- Pb<sub>4</sub>SnSe<sub>5</sub> (I4/mmm), -0.8% uniaxial deformation along [001]: GGA-PBE volume 29.4 Å³ per atom
- WMo2S6, sheet: revPBE calculated smallest direct gap 1.825 eV
- ordered Ta<sub>0.5</sub>Nb<sub>0.5</sub>W (C2/m), C2/m ordering, 67% unlike pairs: WC (remark: doubtful: it includes the strain energy of another functional's geometry) energy relative to the P2/m order -3.476 meV/atom
- Ge<sub>2</sub>Al<sub>2</sub>Te<sub>5</sub> (P-3m1), under 4 GPa pressure: rev-vdW-DF2 change in volume -7.798 %
- anti-CdCl2-type cesium oxide (R-3m), under biaxial strain of +1.2% in the (0001) plane: PET-MAD-S 1.6 (machine-learned potential) (remark: doubtful: it relaxed to a cell whose proportions differ from the given one's by over 8%) lowest optical phonon at the zone centre (negative if imaginary) 55.23 cm⁻¹
- defect chalcopyrite cadmium gallium telluride, under biaxial strain of +2% in the (100) plane: PW91 hole mass (harmonic mean over directions) 0.204 m_e
- lithium aluminum hexahydride (R-3), +3% uniaxial deformation along [0001]: GGA-PBEsol mean transverse strain -0.687 %
- tin (P6<sub>3</sub>/mmc): LDA lowest optical phonon at the zone centre (negative if imaginary) 30.00 cm⁻¹
- romarchite (tin monoxide): LDA (remark: doubtful: so small a gap may close between the k-points) calculated band gap 0.04 eV [measured: band gap = 0.7 eV]
- GeSSe (P3m1): PBE+D3(BJ) density 4.892 g/cm³, mean distance to the nearest neighbour 2.480 Å, lattice constant a 3.506 Å, lattice constant c 5.855 Å, mean distance from the Ge site to its 6 nearest neighbours 2.495 Å [measured: GeSSe (α): density = 4 g/cm³]
- CrPdGe (Pnma): GGA-PBE largest spin moment on one atom 3.190 μB
- InBN<sub>2</sub> (Cm), +2% uniaxial deformation along [010]: GGA-PBEsol energy relative to the unstrained cell 6.424 meV/atom, uniaxial stress, positive in tension 9.211 GPa
- Na<sub>2</sub>LiS<sub>3</sub> (Amm2), under biaxial strain of +2% in the (001) plane: r²SCAN mean electron effective mass 0.37 electron masses
- GaAlAs2 (P4/mmm): GGA-PBEsol formation energy -0.14 eV per atom
- NiPtCd<sub>2</sub>Al<sub>8</sub> (P2/m), under biaxial strain of +0.75% in the (001) plane: MACE-MPA-0 (machine-learned potential) energy relative to the unstrained cell 0.833 meV/atom, mean in-plane stress, positive in tension 0.980 GPa
- half-Heusler TiNiGe (F-43m): GGA-PBEsol (remark: without LO-TO splitting) highest zone-center phonon frequency 289 cm⁻¹